amorphous SiO<sub>2</sub> with 4.1 OH/nm², MoCl5 adsorbed on a full inhibitor layer of methanesulfonic acid (bound by MeSO3H + OH* → CH3SO3* + H2O; 3.4 per nm²), less one molecule per cell,, 1.45 nm² surface unit cell; r2SCAN+rVV10 (remark: one patch of a glass that a learned potential made; the slab has a lower form); nearest-neighbour distance from the molecule's Mo to inhibitor O: 2.26 angstrom; z-position of the precursor Mo relative to the top heavy atom of the undisturbed layer: 0.3 angstrom; Q<sub>Bader</sub>(adsorbate): -0.07 e